DFT results

ordered Hf₀.₇₅Zr₀.₂₅O₂ (space group I-42m)
functional: DFT-r2SCAN
remark: doubtful: it includes the strain energy of another functional's geometry
enthalpy of mixing ΔH_mix from the P42/nmc end members ZrO₂ and HfO₂: 0.819 meV/atom